Computed values

formula	system	theory	remark	mean energy of the second-lowest majority-spin Ce f level in the conduction band (above the valence band edge) [eV]	bottom of the second-lowest majority-spin Ce f level in the conduction band (above the valence band edge) [eV]	top of the second-lowest majority-spin Ce f level in the conduction band (above the valence band edge) [eV]	filling of the second-lowest majority-spin Ce f level in the conduction band [%]	share on Ce of the second-lowest majority-spin Ce f level in the conduction band [%]
β-Ga2O3 (C2/m) with Ce on 4.17% of the Ga sites (1.6×10²¹ cm⁻³)	periodic array of neutral dopants, site beside 6 O, at the undoped r2SCAN lattice, site symmetry m, no spin-orbit coupling	TASK on r2SCAN geometries	not checked against measurements; dopant states pin the Fermi level, so the carrier count is an estimate	5.54	5.43	5.57	0.0	87